[rev-vdW-DF2] CH3I adsorbed on Si-terminated ZrSi2(021) (axes c < a < b) (remark: this method missed its lab check): surface binding energy of the adsorbate, Eb (negative if bound) = -0.74 eV, formation energy referenced to gas-phase CH4, HI and H2 = -0.08 eV
[r²SCAN on PBEsol geometries] CoSi2 (cobalt disilicide) (#225), random substitution of silicon by gallium, 2.9 per 100 lattice sites, or 4% of the Si sites: approximate relative contribution of cobalt to the PDOS at EF = 77 %, approximate relative contribution of silicon to the PDOS at EF = 20 %, approximate relative contribution of gallium to the PDOS at EF = 3 %
[PBEsol ΔSCF on r²SCAN+rVV10 geometries] hydroxylated α-Al2O3(0001) (5.1 terminal OH/nm², 5.1 bridging OH/nm²), C atom (bonded to 3 H and C) of intact adsorbed EtOH, coverage 0.73 per nm² (remark: not checked against measurements; a bond of the surface opens): C 1s CLS vs. C bonded to 3 H and C in gas-phase ethanol = 0.46 eV
[r²SCAN ΔSCF on r²SCAN+rVV10 geometries] bare (111)-oriented platinum surface, surface Pt atom (bonded to H and 9 Pt; level with the adsorbate-free surface's top heavy atom; one of 3 alike) beside the adsorbed product of the step Et* → CH2=CH2* + H* (earlier: Et is adsorbed alone), coverage 0.94 per nm² (remark: the program warned about the relaxation's electronic state; the product may have lower forms): binding energy of the Pt 4f7/2 photoemission line (zero at the Fermi level, calibrated using one measured line) = 70.87 eV, ΔBE(Pt 4f7/2) vs. the substrate peak = -0.20 eV, Pt 4f7/2 CLS in the initial-state approximation, relative to the substrate peak = -0.40 eV, relaxation contribution to the Pt 4f7/2 chemical shift with respect to the substrate peak = 0.20 eV
[r²SCAN+rVV10] short-circuited Ru(0001)/wurtzite AlN(0001)/Ru(0001) capacitor, 8 cation planes thick, hcp Ru strained to fit the film, abrupt single-domain model, with 1/3 N added for each outermost cation at its top interface, polarized away from the top interface (remark: not checked against measurements; includes any change in the interface's reconstruction): ΔE vs. the stoichiometric interface (ref. N2, 0 K, uncorrected) = 0.66 eV per N added
[r²SCAN ΔSCF] amorphous 1:4:1 indium-gallium-zinc oxide, metal with a share of the trapped electrons at interstitial H (charge -1; with two electrons trapped on metals) (remark: not checked against measurements; a learned potential made the glass; some sites may ionize in a larger cell; some sites include a lasting rearrangement of the glass; most sites are probably less stable than at charge +1): 1σ width of the Zn 2p core-level shift (CLS) distribution for the 6 sites where that species is Zn = 0.20 eV
[optB88-vdW on rev-vdW-DF2 geometries] bare (111)-oriented rhodium surface, ordered monolayer of the phosphonic acid C10H6F17O3P (R-PO(OH)2 → RPO3H* + ½ H2, R = 1H,1H,2H,2H-perfluorodecyl), 2.3 molecules per nm², 1 per cell (remark: not checked against measurements; noisy by about 0.05 eV): work function of the bare surface = 5.47 eV
[PBEsol ΔSCF on r²SCAN+rVV10 geometries] bare (110)-oriented tantalum surface, Pt atom (in C8H13Pt; bonded to 3 C, and to 4 Ta of the surface) of reacted Pt(MeCp)Me3 (split into C8H13Pt (on Ta) and CH3 (on Ta)), coverage 0.81 per nm² (remark: not checked against measurements; other products may be lower; less sure for a transition metal in a compound): core-level Pt 4f7/2 binding-energy shift (relative to Pt bonded to 8 C in gaseous Pt(MeCp)Me3, after adding the adsorbate-free surface's work function) = -1.59 eV